## rock-salt MgO, Bi(Mg), charge +3
r2SCAN results
distance from Bi to O (the 6 nearest O): 2.09 Å
stretching force constant between Bi and O (the 6 nearest O): 12.0 eV/Å²